First-principles data

An O atom (neighbours Ga at 1.83 Å (which has 4 O), In at 2.11 Å (5 O), In at 2.14 Å (6 O)) in amorphous In-Ga-Zn oxide (In:Ga:Zn = 10:1:1) (defect-free, quenched sample 4, 1 eV broadening, energy scale calibrated to ZnO's measured peak) was studied in r2SCAN with half a core hole (remark: not checked against measurements; a learned potential made the glass), where its peak cross-section of the O K-edge absorption (1st of 3 peaks) equals 1.05 Mb, its peak cross-section of the O K-edge absorption (2nd of 3 peaks) equals 0.79 Mb and its peak cross-section of the O K-edge absorption (3rd of 3 peaks) equals 0.90 Mb.
Cl_ad on Rh(211) was studied in detailed balance with unit sticking on rev-vdW-DF2 (remark: this method missed its lab check on binding energies), where its log10 of the desorption rate constant in s⁻¹ (200 °C) equals -26.7, its log10 of the desorption rate constant in s⁻¹ (300 °C) equals -19.5 and its log10 of the desorption rate constant in s⁻¹ (400 °C) equals -14.5.
Within RPBE ΔSCF on r2SCAN+rVV10 geometries, a surface Ti atom (bonded to 5 N, and to F of the adsorbate; 0.1 Å below the adsorbate-free surface's top heavy atom) beside reacted hexafluoroacetylacetone (enol) (split into C5H2F5O2 (on Ti) and F (on Ti)) on bare TiN(100) surface (adsorbed at a surface density of 0.86 × 10¹⁴ per cm²) (remark: its lab check passed, but had no case like this; other products may be lower) is found to have a core-level Ti 2p3/2 binding-energy shift (relative to the substrate's own line) of 0.11 eV.
Ta(NtBu)(NEt2)3 adsorbed on W(110), with half a layer of O in threefold hollows (2×1) (molecularly adsorbed at 0.59 per nm²) was studied in r2SCAN+rVV10, where its shortest bond from adsorbate N to surface W equals 2.38 Å, its shortest bond from adsorbate Ta to surface O equals 2.34 Å, its shortest bond from adsorbate H to surface W equals 2.21 Å, its largest change in Ta-N bond length on adsorption equals 0.219 Å, its largest change in C-N bond length on adsorption equals 0.040 Å and its largest change in C-C bond length on adsorption equals -0.021 Å.
gaseous AsOBr2⁺ (singlet, rearranged, cation of: dibromooxoarsenic) was studied in ωB97X-D3(BJ), where its zero-point energy equals 0.143 eV.
Within PBE0-D3(BJ)//ωB97X-D3(BJ), the gas-phase dissociative ionization e⁻ + SiMe3(NMe2) → SiMe2(NMe2)⁺ + CH3 + 2 e⁻ (remark: not checked against measurements) is found to have a thermochemical threshold energy at 0 K of 9.18 eV.
Within r2SCAN, interstitial N in w-AlN (in the q = -3 charge state) (remark: such values missed their lab check, which had only other elements) is found to have an initial-state Al 2p binding-energy shift from the perfect crystal (one atom 1.8 Å from the defect's centre) of -1.80 eV, an initial-state Al 2p binding-energy shift from the perfect crystal (mean over 2 atoms 2.0 Å from the defect's centre, the lower in value of 2 sorts there) of -1.81 eV, an initial-state Al 2p binding-energy shift from the perfect crystal (mean over 2 atoms 2.0 Å from the defect's centre, the higher in value of 2 sorts there) of -1.43 eV and an initial-state Al 2p binding-energy shift from the perfect crystal (one atom 2.7 Å from the defect's centre) of -1.41 eV.
The reaction O-Hf(MeCp)2(OMe)* + H2O → O-Hf(MeCp)(OH)(OMe)* + MeCpH (co-reactant's ligand exchange; following O-H* + Hf(MeCp)2Me(OMe) → O-Hf(MeCp)2(OMe)* + CH4; the grafted Hf is bonded to one O of the surface) on alpha-cristobalite SiO₂ (101) surface, single silanol coverage 4.9 /nm² (1.63 nm² supercell) was studied in transition-state theory on rev-vdW-DF2//r2SCAN+rVV10 (remark: r2SCAN+rVV10 missed its lab check on barriers; a higher saddle may lie on the way), where its log10 of the rate constant of crossing the barrier in s⁻¹ (from the adsorbed state, 300 °C) equals 4.4 and its log10 of the rate constant of crossing the barrier in s⁻¹ (from the adsorbed state, 400 °C) equals 5.7.
the reaction MoO2Cl2* + H* → MoO2Cl* + HCl* on Mo(321) was studied in harmonic transition-state theory on optB88-vdW//rev-vdW-DF2 (remark: the same calculation in rev-vdW-DF2 missed its lab check on barriers; probably too high; only an estimate, as no saddle converged), where its log10 of the forward rate constant in s⁻¹ (200 °C, per site at unit coverages) equals -12.9, its log10 of the forward rate constant in s⁻¹ (300 °C, per site at unit coverages) equals -8.0, its log10 of the forward rate constant in s⁻¹ (400 °C, per site at unit coverages) equals -4.5 and its log10 of the backward rate constant in s⁻¹ (300 °C, per site at unit coverages) equals 9.6.
R3m InGaZnO₄ with 11.1% of the Zn atoms replaced by W (1.4×10²¹ cm⁻³) (crystalline, Ga and Zn in distinct layers, ordered neutral dopants, lattice constants fixed at pristine r2SCAN values, dopant site symmetry m, SOC neglected) was studied in HSE06 on r2SCAN geometries (remark: not checked against measurements), where its computed mean energy of the majority-spin W d level in the gap (above the valence band edge) equals 2.63 eV, its computed bottom of the majority-spin W d level in the gap (above the valence band edge) equals 2.60 eV, its computed top of the majority-spin W d level in the gap (above the valence band edge) equals 2.66 eV, its filling of the majority-spin W d level in the gap equals 100 % and its share on W of the majority-spin W d level in the gap equals 71 %.
Within CCSD(T)//ωB97X-D3(BJ), the gas-phase dissociative ionization e⁻ + MnCp → Mn + Cp⁺ + 2 e⁻ (remark: not checked against measurements) is found to have a thermochemical threshold energy at 0 K of 10.93 eV.
Within HSE06, As at the O position in monoclinic HfO₂ (oxygen site having 3 hafnium neighbours, mean distance 2.08 Å, excess of spin-up over spin-down worth 1 μB at charge 0 and 0 μB at charge -1) (remark: one charge is never the lowest (negative U)) is found to have a mass-weighted displacement ΔQ between the charge states (0/-1) of 2.43 amu^½ Å and a largest displacement of an atom between the charge states (0/-1) of 0.14 Å.